At the DFT (PBEsol) level, FeNiBP [No. 6] (at 6 GPa) shows a d$_{max}$ from P to its first coordination shell of 2.327 Å and a dilatation ΔV/V of -2.347 %.

According to PBE+D3(BJ), Hf2P3I3 [Pm] (+1% biaxial strain in the (001) plane) has a d$_{max}$ from P to its first coordination shell of 2.216 Å and a strain along the (001) plane normal of -0.697 %.